Simulation summary

Sr2MgWO6 in I4/m; an optimally tuned hybrid (PBE-based, with a spin-orbit correction); offset of the lowest direct gap above the band gap, calculated with the optimally tuned hybrid 0.02 eV